Calculated properties

Formula, Symmetry, Functional, Result
ZrWIr6, P-6m2, DFT (PBEsol), electrical resistivity at 300 K 10.6 μΩ cm
Mg6PbO8, Fm-3m, DFT (r2SCAN), theoretical lowest direct band-gap energy E_dir 2.921 eV